Computed values

PBEsol on HSE06 geometries predicts that the lutetium–tin complex (Lu_{Hf}–Sn_{Hf}) in monoclinic hafnia (charge 0, spin 1/2, about C1 symmetry, nucleus: Hf with 7 O at 2.00 to 2.32 Å, 2.15 Å from the atom with the most spin) has a local spin population from Voronoi analysis of -0.009 electrons.